DFT results

K2BaW2O8 (R-3m) by DFT-PBEsol -> elastic constant C44 10.64 GPa, largest normal-mode wavenumber at the simulation cell's Brillouin-zone center 934.9 cm^-1, Voigt-Reuss-Hill Poisson ratio ν_VRH 0.339, aggregate compressional wave velocity V_P 3.239 km/s, transverse acoustic velocity v_T in polycrystalline form 1.599 km/s, Θ_D (elastic) 207.3 K
ordered Mg₀.₅Zn₁.₅Ag (P6/mmm) by PET-OMAD-S (machine-learned potential) -> elastic constant C44 33.13 GPa, Voigt-Reuss-Hill Poisson ratio ν_VRH 0.305, aggregate compressional wave velocity V_P 4.326 km/s, transverse acoustic velocity v_T in polycrystalline form 2.289 km/s, Θ_D (elastic) 298.3 K
Cd2Cu (P4/mmm) by MACE-MPA-0 (machine-learned potential) -> elastic constant C44 4.84 GPa, Voigt-Reuss-Hill Poisson ratio ν_VRH 0.423, aggregate compressional wave velocity V_P 2.864 km/s, transverse acoustic velocity v_T in polycrystalline form 1.047 km/s, Θ_D (elastic) 134.5 K
WTi₄C₄ (I4/m) by GFN1-xTB (tight binding) -> elastic constant C44 106.7 GPa, Voigt-Reuss-Hill Poisson ratio ν_VRH 0.286, aggregate compressional wave velocity V_P 7.518 km/s, transverse acoustic velocity v_T in polycrystalline form 4.117 km/s, Θ_D (elastic) 626.1 K
Ni₂Co₅Mn (I4/mmm) by MACE-MPA-0 (machine-learned potential) -> elastic constant C44 135.6 GPa, Voigt-Reuss-Hill Poisson ratio ν_VRH 0.270, aggregate compressional wave velocity V_P 6.079 km/s, transverse acoustic velocity v_T in polycrystalline form 3.414 km/s, Θ_D (elastic) 506.5 K
In₂GaAsBi₂ (I4̄m2) by PET-MAD-S 1.6 (machine-learned potential) -> elastic constant C44 29.73 GPa, Voigt-Reuss-Hill Poisson ratio ν_VRH 0.285, aggregate compressional wave velocity V_P 3.276 km/s, transverse acoustic velocity v_T in polycrystalline form 1.797 km/s, Θ_D (elastic) 186.3 K
Bi₃AsTe₆ (R3m) by MACE-MPA-0+D3(BJ) (machine-learned potential) -> elastic constant C44 26.72 GPa, Voigt-Reuss-Hill Poisson ratio ν_VRH 0.304
Bi₂TiSc₃P₂ (P3m1) by SevenNet-l3i5 (machine-learned potential) -> elastic constant C44 44.02 GPa, Voigt-Reuss-Hill Poisson ratio ν_VRH 0.327, aggregate compressional wave velocity V_P 4.399 km/s, transverse acoustic velocity v_T in polycrystalline form 2.229 km/s, Θ_D (elastic) 266.1 K